DFT results

Formula & Case & Theory & Remark & Result \\
\hline
OH-terminated amorphous SiO$_2$ (4.1 OH nm⁻²) & reaction [C4H10O2Si]H* + MoCl5 → [C4H10O2Si]MoCl4* + HCl at a full inhibitor layer of butyltrihydroxysilane (bound by Si(nBu)(OH)3 + H* → SiC4H11O2* + H2O; 2.8 per nm²), 1.45 nm² cell & r2SCAN+rVV10 & an unconfirmed saddle; one patch of a glass that a learned potential made; the slab has a lower form & H–Cl distance of the forming or breaking bond in the activated complex 1.49 Å; Mo–O distance of the forming or breaking bond in the activated complex 1.98 Å; O–H distance of the forming or breaking bond in the activated complex 1.29 Å; Mo–Cl distance of the forming or breaking bond in the activated complex 2.67 Å \\
amorphous Al2O3 with 7.2 OH per nm² & reaction O-H* + MoCl5 → O-MoCl4* + HCl at a full inhibitor layer of iodoethane (bound by EtI + H* → C2H5* + HI; 4.5 per nm²), less one molecule per cell,, 1.11 nm² cell & r2SCAN+rVV10 & one patch of a glass that a learned potential made; the slab has a lower form & H–Cl distance of the forming or breaking bond in the activated complex 1.53 Å; Mo–O distance of the forming or breaking bond in the activated complex 1.92 Å; O–H distance of the forming or breaking bond in the activated complex 1.21 Å; Mo–Cl distance of the forming or breaking bond in the activated complex 2.84 Å \\
OH-terminated amorphous HfO$_2$ (6.7 OH nm⁻²) & reaction O-H* + HfCl4 → O-HfCl3* + HCl at a full inhibitor layer of ethanol (bound by EtOH + OH* → C2H5O* + H2O; 5.9 per nm²), 1.19 nm² cell & r2SCAN+rVV10 & one patch of a glass that a learned potential made & H–Cl distance of the forming or breaking bond in the activated complex 1.48 Å; Hf–O distance of the forming or breaking bond in the activated complex 2.17 Å; O–H distance of the forming or breaking bond in the activated complex 1.40 Å; Hf–Cl distance of the forming or breaking bond in the activated complex 3.47 Å \\
NH$_2$/NH-terminated amorphous Si$_3$N$_4$ (4.3 NH$_2$/nm², 4.3 NH/nm²) & reaction N-H* + WCl5 → N-WCl4* + HCl at a full inhibitor layer of acetic acid (bound by AcOH + NH2* → C2H3O2* + NH3; 4.3 per nm²), 1.16 nm² cell & r2SCAN+rVV10 & one patch of a glass that a learned potential made; the slab has a lower form & H–Cl distance of the forming or breaking bond in the activated complex 1.46 Å; W–N distance of the forming or breaking bond in the activated complex 1.98 Å; N–H distance of the forming or breaking bond in the activated complex 1.50 Å; W–Cl distance of the forming or breaking bond in the activated complex 2.59 Å \\